Simulation summary

At the r2SCAN-D4//PBE0-D3(BJ) level, the gas-phase reaction ReO3(NEt2) → ReO3 + NEt2 (remark: not checked against measurements) shows an enthalpy of bond dissociation at 298 K of 349.6 kJ/mol.

At the HSE06 level, potassium in an interstitial position in cubic O₃Y₂ (Ia3̄) (remark: the carriers may be the host's own; a lower state may be missing; the host's gap may be too narrow; this method missed its lab check) shows a (+1/0) CTL above the VBM of 4.78 eV and a (+1/0) CTL below the CBM of 0.87 eV.

According to r²SCAN, substitutional silver in Rh (Fm3̄m) has a relaxation volume V_rel calculated with a supercell of 216 lattice sites of 3.3 Å^3, a nearest defect atom–Rh distance of 2.73 Å and a QTAIM charge of the Ag defect atom of 0.06 e.

At the r2SCAN+rVV10 level, monoclinic P21/c Hf₀.₅Zr₀.₅O₂ with uncompensated V_O on 3.12% of the O sites (coherent with the (111) plane of the polar phase at +2% biaxial strain, in its own most stable orientation, one SQS supercell (Hf₁₆Zr₁₆O₆₂)) shows an average Bader charge per Hf atom of 2.72 e, an average Bader charge per Zr atom of 2.52 e and an average Bader charge per O atom of -1.35 e.

At the rev-vdW-DF2 level, As in place of one Si atom 5.4 Å below the Si-terminated C49-TiSi2(021) surface (axes a < c < b) (remark: this method missed its lab check on pure metals; the real surface would probably be partly covered by its own adatoms) shows an E_subst for As replacing Si, with μ(As) = E(AsH₃, gas) − (3/2)E(H₂, gas) and μ(Si) = E(solid Si) per atom of -0.57 eV.

According to rev-vdW-DF2, the reaction 12/7 Ni2Si(s) + Ni(CH2CHCH2)Cp(g) → 1/7 Ni31Si12(s) + 11/2 C(s) + 5/2 CH4(g) (remark: this method missed its lab check, putting depositions too far uphill) has a ΔE_rxn (electronic) of -4.57 eV, a reaction free energy ΔG(T = 200 °C, p_i = 1 bar for each gas) of -5.32 eV, a reaction free energy ΔG(T = 300 °C, p_i = 1 bar for each gas) of -5.46 eV and a reaction free energy ΔG(T = 400 °C, p_i = 1 bar for each gas) of -5.59 eV.

According to PBEsol on HSE06 geometries, a tin-vacancy complex in Si (paramagnetic S = 1/2 center, net charge +1, roughly C2h geometry) (remark: sensitive to the k-mesh) has a net spin magnetization summed over all Si sites of 0.99 electrons and a net spin magnetization summed over all Sn sites of 0.01 electrons.

According to r²SCAN, diffusion of the Si self-interstitial along the coincidence interface of B20 CoSi(001) with Ru(0001) (commensurate 5:15 supercell, rotated 11.6°, with Ru strained 2.5%/-1.4%) (remark: this method missed its lab check; an idealized interface; the host has moments that may be an artifact; not relaxed in its magnetic state; the defect's lowest form includes an antisite, and might come apart; the interface was relaxed in a higher electronic state) has a minimum migration barrier over directions, relative to the bulk value of 1.31 eV and a migration barrier in the easiest direction minus the bulk's, plus the segregation energy of -3.69 eV.

According to HSE06, interstitial O in amorphous In-Ga-Zn oxide (In:Ga:Zn = 5:1:3) (at a site where it rests at charge 0 as a peroxide ion, with O bonded to Ga at 2.03 Å, Zn at 2.14 Å, In at 2.37 Å, and O bonded to Zn at 2.13 Å, Zn at 2.21 Å, In at 2.31 Å) (remark: a learned potential made the glass; not checked against measurements, and a related check on crystals missed; a single hole may be bound too weakly; one site in one model) has an effective U of the defect of -0.59 eV.

According to r2SCAN+rVV10, Pca2₁ ZrO₂ with 6.25% Ce on the cation sites ((001) layer biaxially strained by +2%, one Zr₃₀Ce₂O₆₄ quasirandom cell, no configurational averaging) has a density ρ of 5.933 g/cm^3 and an effective frequency of the polar phonons of 277 1/cm.

According to PBE0-D3(BJ)//ωB97X-D3(BJ), the gas-phase dissociative ionization e⁻ + CFBr → CBr⁺ + F + 2 e⁻ has a thermochemical reaction threshold ΔE(0 K) of 13.86 eV.

At the r2SCAN+rVV10 level, a free-standing (001) film of 6 cation layers cut from brookite (Pbca) TiO2 (indexed on a 9.2 × 5.4 × 5.1 Å cell, bare) (remark: not checked against measurements) shows a surface stress f_xx (x along the 5.44 Å cell edge, tensile > 0) of -0.95 N/m, an in-plane surface stress normal to the 5.44 Å lattice vector (positive = tensile) of -1.45 N/m and an absolute shear surface stress along the 5.44 Å lattice vector of 0.02 N/m.

At the r2SCAN+rVV10 level, Ca/Ta co-doped zinc-blende GaN (16.7% Ca and 8.33% Ta, as fractions of cation sites) (fully relaxed Ga₃₆Ca₈Ta₄N₄₈ supercell, one special quasi-random structure) shows a Ga effective coordination number of 3.9, a d_mean(Ga), bond length of 1.956 Å, a Ta effective coordination number of 3.9, a d_mean(Ta), bond length of 1.948 Å, a Ca effective coordination number of 3.9 and a d_mean(Ca), bond length of 2.264 Å.

At the r2SCAN+rVV10 level, the reaction O-TaCl4* + AlMe3 → O-TaMeCl3* + AlMe2Cl (ligand swap with a co-reactant; following O-H* + TaCl5 → O-TaCl4* + HCl; the grafted Ta is bonded to one O and one OH of the surface) on α-cristobalite SiO₂(101) with 4.9 single Si-OH groups per nm² (in-plane supercell area 1.63 nm²) (remark: not checked against measurements) shows a binding energy before reaction (negative if bound) of -1.02 eV, an energy change on going from the separated reactants to the separated products of -0.13 eV, a best-site reaction energy including product desorption, from separated reactants to separated products (best of the sites found) of -0.33 eV, a reaction energy excluding product desorption (separated reactants to adsorbed products) of -1.53 eV and an energy of desorption of the gaseous product of 1.41 eV.

According to rev-vdW-DF2, atomic H adsorbed on Ir(111) precovered with 2.5 (MeCp) per nm² (slab cell with a surface area of 1.61 nm²) (remark: this method missed its lab check on clean surfaces) has an E_form (ref. H₂(g)) of -0.44 eV.

At the r²SCAN level, an N dangling bond (backed by two Si) near the interface of Si3N4 on Si(001) (0.0 Å into the Si from interface 2, total charge +1, reaction: among the atoms of N-H + H in a bond of the channel, a step that breaks Si-H and Si-H and forms Si-Si and N-H) (remark: one path at one site in one model; the reactants have a lower arrangement; the same calculation in HSE06 missed its lab check) shows a ΔE_IS relative to a lone neutral dangling bond, H₂ gas and a hole at E_v of Si of -1.52 eV.